DFT results

[LDA] HfZrI4Cl2 (C2) (remark: doubtful: it includes the strain energy of another functional's geometry): formation energy from the elements = -1.62 eV/atom
[r2SCAN] rock-salt titanium(III) nitride, substitutional platinum on the titanium site (Pt_Ti), 1 in 27: substitution energy E_sub = 8.07 eV
[PBEsol] Ru4Ni3, (100)-oriented film, about 8 Å thick ({221} on the underlying cubic axes), with Rh for the outermost Ru: theoretical E_g = 0.00 eV
[PBEsol] MnFeSi (P3m1), neutral manganese-on-iron antisite defect (Mn_Fe) (next to 2 Mn and 6 Si), 36-atom cell (remark: not the ground state; doubtful: the moment doesn't fit the electron count, so bands are partly filled on this k-mesh): net magnetic moment of the simulation cell (spin only) = 11.84 μ_B, maximum atom-resolved spin moment = 2.176 μ_B
[HSE06] ScAu3 (100) surface (Pmmn), 7.2 Å film: density of electronic states g(E) within roughly 0.2 eV on either side of the Fermi level = 0.262 states/eV per atom
[HSE06] In2Ga2PSb3 (Amm2), substitutional germanium on the gallium site (Ge_Ga) (next to 4 Sb), 1 in 8: substitution energy E_sub = 1.03 eV
[SOGGA] Fe4CoAl5 (P4/mmm): density of electronic states g(E) within roughly 0.4 eV on either side of the Fermi level = 0.991 states/eV per atom, spin polarization near E_F = -56.26 %, maximum atom-resolved spin moment = 0.764 μ_B
[PBEsol] Sc6FeZn5 (Immm), (001) surface, 20.6 Å film: work function Φ = 3.81 eV
[HSE06] Nb5V (C2/m): density of electronic states g(E) within roughly 0.2 eV on either side of the Fermi level = 1.273 states/eV per atom
[LDA] V5Sb4 (110) surface (I4/m), 6.9 Å film: work function Φ = 4.60 eV
[HSE06] Sr3In2As4 (C2/m): a = 14.77 Å, unit-cell parameter b = 4.377 Å, lattice parameter c = 11.32 Å, D_calc = 4.729 g/cm^3, average nearest-neighbor distance = 2.777 Å, β (conventional cell) = 130.5 deg
[r2SCAN] Mg4RhPd2Au (R-3m): density of electronic states g(E) within roughly 0.4 eV on either side of the Fermi level = 0.349 states/eV per atom
[HSE06] Sr3In2Sn2 (010) surface (Immm), 9.8 Å film: theoretical E_g = 0.00 eV
[PET-MAD-S 1.6 (machine-learned potential)] NbRu2Pt (P4/mmm), substitutional molybdenum on the niobium site (Mo_Nb), 1 in 8: substitution energy E_sub = 1.16 eV
[PBEsol] ordered Mg0.5Zn0.5O (100) surface (Pna21), 14.1 Å film: electron affinity = 3.74 eV
[rSCAN] L21 Co2MnGa (110) surface, 4.0 Å film (remark: doubtful): work function Φ = 4.65 eV
[PBEsol] Fe3CoP4 (Pm): a = 5.022 Å, unit-cell parameter b = 3.109 Å, lattice parameter c = 5.617 Å
[GAM] Pb2Cd2S3Te (010) surface (Cm), 8.2 Å film: ionization energy = 4.91 eV
[r2SCAN] Ga3AlN2P2 (11-20) surface (R3m), 8.8 Å film: surface energy per unit area = 0.54 J m-2
[r²SCAN+rVV10] Pb3Sn3S2Se4 (P-3m1), (10-10) surface, 10.9 Å film: electron affinity = 4.09 eV
[PET-MAD-S 1.6 (machine-learned potential)] TiBi2 (Fddd): formation energy from the elements = -0.18 eV/atom
[r2SCAN] Sc2Pd3Sn2 (R3m), neutral missing palladium atom (v_Pd) (14-fold site), 28-atom cell: density of electronic states g(E) within roughly 0.4 eV on either side of the Fermi level = 0.554 states/eV per atom
[BEEF-vdW] Y4Sc3InN8 (R3m), neutral missing yttrium atom (v_Y) (site 4 of 4), 48-atom cell (remark: doubtful: the moment doesn't fit the electron count, so bands are partly filled on this k-mesh): theoretical largest E_g near the Fermi energy = 0.779 eV, theoretical ε(lowest unoccupied) − ε(highest occupied) = 0.000 eV
[r2SCAN] TaSi3C4 (Amm2), neutral missing silicon atom (v_Si) (site 1 of 2), 32-atom cell, from the pure elements: formation energy = 2.39 eV